[r²SCAN+rVV10] bare tungsten(110), reaction [CH2O]* + Mo(NtBu)2(NMe2)2 → NMe2* + [CH2O]Mo(NtBu)2(NMe2)* (Mo(NtBu)2(NMe2)2 = bis(tert-butylimido)bis(dimethylamido)molybdenum) at a full inhibitor layer of trimethoxy(propyl)silane (bound by Si(nPr)(OMe)3 → SiC5H13O2* + CH2O* + ½ H2; 2.0 per nm²), 1.48 nm² cell (remark: an unconfirmed saddle): Bader charge on the reacting W atom in the transition state = 0.66 e, Bader charge on the reacting O atom in the transition state = -1.15 e, Bader charge on the reacting Mo atom in the transition state = 2.23 e, Bader charge on the reacting N atom in the transition state = -1.16 e
[r²SCAN+rVV10] α-cristobalite SiO2(101) with 4.9 single silanols per nm², reaction O-WCl4* + H2O → O-WCl3(OH)* + HCl (co-reactant's ligand exchange; following O-H* + WCl5 → O-WCl4* + HCl; the grafted W is bonded to one O and one OH of the surface), 1.63 nm² cell (remark: the saddle may be that of another motion): Bader charge on the reacting W atom in the transition state = 2.55 e, Bader charge on the reacting Cl atom in the transition state = -0.34 e
[r²SCAN+rVV10] pristine monoclinic WO3(001), ligand transfer O* + SOCl2 → O-SOCl* + Cl*, which hands Cl to a top W atom (originally bonded to 5 O), 1.08 nm² cell: Bader charge on the reacting W atom in the transition state = 3.12 e, Bader charge on the reacting O atom in the transition state = -0.91 e, Bader charge on the reacting S atom in the transition state = 1.93 e, Bader charge on the reacting Cl atom in the transition state = -0.56 e